Simulation summary

crystal & system & method & remark & (+2/+1) charge transition level above the VBM of amorphous In$_2$O$_3$ [eV] & (+1/0) charge transition level above the VBM of amorphous In$_2$O$_3$ [eV] \\
\hline
an O vacancy with added 2 F near the interface of amorphous HfO2 on amorphous In2O3 & 0.6 Å into the amorphous In2O3 from interface 1 & HSE & one site in one model; a metastable level; the glass itself may hold the carrier; this method missed its lab check & 1.14 & 0.68 \\